## MnIrAsO$_{6}$ (P$\bar{3}$1c)
r²SCAN results
magnon stiffness: 582 meV Å²
A$_{ex}$: 7.2 pJ/m

## V$_{2}$WMn$_{3}$ (P4/mmm)
r²SCAN results
remark: may be wrong, to judge by measurements
magnon stiffness: 3810 meV Å²
A$_{ex}$: 39 pJ/m

## CuV2Se2S2 (F-43m)
r²SCAN results
magnon stiffness: 489 meV Å²
A$_{ex}$: 4.7 pJ/m

## thiospinel CuTi2S4 (Fd-3m)
r²SCAN results
magnon stiffness: 599 meV Å²
A$_{ex}$: 1.5 pJ/m

## HfFeGe (Pnma)
r²SCAN results
magnon stiffness: 624 meV Å²
A$_{ex}$: 11 pJ/m

## CoNiAl$_{2}$ (P4/mmm)
r²SCAN results
magnon stiffness: 1160 meV Å²
A$_{ex}$: 7.5 pJ/m

## Cs$_{2}$LiNiBr$_{6}$ (P$\bar{3}$m1)
r²SCAN results
magnon stiffness: 271 meV Å²
A$_{ex}$: 0.37 pJ/m

## Li2MgIrO4 (P2/m)
r²SCAN results
magnon stiffness: 134 meV Å²
A$_{ex}$: 0.72 pJ/m

## V$_{5}$Ru$_{6}$Ga (Cmmm)
r²SCAN results
magnon stiffness: 994 meV Å²
A$_{ex}$: 7.4 pJ/m

## Ti$_{3}$Ta$_{2}$Co$_{2}$ (C2/m)
r²SCAN results
magnon stiffness: 752 meV Å²
A$_{ex}$: 1.6 pJ/m

## Sc5In2Sb (I4/mcm)
r²SCAN results
magnon stiffness: 651 meV Å²
A$_{ex}$: 3.2 pJ/m

## Ba2MgTaO6 (Fm-3m)
r²SCAN results
magnon stiffness: 707 meV Å²
A$_{ex}$: 2.1 pJ/m

## Cs$_{2}$RhBr$_{2}$Cl$_{4}$ (I4/mmm)
r²SCAN results
magnon stiffness: 396 meV Å²
A$_{ex}$: 0.60 pJ/m

## YScRuO6 (P-31c)
r²SCAN results
magnon stiffness: 248 meV Å²
A$_{ex}$: 1.8 pJ/m

## cubic double perovskite Sr$_{2}$YIrO$_{6}$
r²SCAN results
magnon stiffness: 270 meV Å²
A$_{ex}$: 1.6 pJ/m

## BiCr2TiO8 (Cmmm)
r²SCAN results
magnon stiffness: 139 meV Å²
A$_{ex}$: 2.1 pJ/m

## PdF3 (R-3c)
r²SCAN results
magnon stiffness: 466 meV Å²
A$_{ex}$: 3.6 pJ/m

## Pd$_{5}$Pt$_{4}$Au (P4/mmm)
r²SCAN results
magnon stiffness: 268 meV Å²
A$_{ex}$: 1.8 pJ/m

## ZrTiCo$_{4}$ (F$\bar{4}$3m)
r²SCAN results
magnon stiffness: 338 meV Å²
A$_{ex}$: 7.0 pJ/m

## Ti$_{6}$MnSe$_{2}$ (P$\bar{6}$2m)
r²SCAN results
magnon stiffness: 479 meV Å²
A$_{ex}$: 3.3 pJ/m

## K2MgRh2O6 (R-3)
r²SCAN results
magnon stiffness: 138 meV Å²
A$_{ex}$: 0.75 pJ/m

## Sr$_{2}$Ag$_{2}$RuO$_{6}$ (C2/m)
r²SCAN results
magnon stiffness: 82 meV Å²
A$_{ex}$: 0.33 pJ/m

## LiTlOs2O8 (C2/m)
r²SCAN results
magnon stiffness: 33 meV Å²
A$_{ex}$: 0.13 pJ/m

## Ba$_{2}$ZnRuO$_{6}$ (Fm$\bar{3}$m)
r²SCAN results
magnon stiffness: 151 meV Å²
A$_{ex}$: 0.92 pJ/m